DFT results

| Crystal | Symmetry | Functional | Surface energy σ [J m-2] |
|---|---|---|---|
| Nb₂Bi₂BaO₉(111) slab | Cmc2₁, orthorhombic | r2SCAN | 0.83 |